According to rev-vdW-DF2, CH3C(CH)N on Co(0001) has a d_min(C–Co), adsorbate C to surface Co of 1.94 angstrom, a d_min(N–Co), adsorbate N to surface Co of 1.85 angstrom, a longest intra-adsorbate C-H bond length of 1.11 angstrom, a longest carbon-carbon bond length in the adsorbate of 1.50 angstrom and a C–N bond length in the adsorbate of 1.38 angstrom.

At the rev-vdW-DF2 level, the C(CCH)CCHCHCH ring adsorbed on Al/Co-terminated CoAl(110) shows a d_min(C–Co), adsorbate C to surface Co of 1.94 angstrom, a d_min(C–Al), adsorbate C to surface Al of 2.08 angstrom and a longest carbon-carbon bond length in the adsorbate of 1.49 angstrom.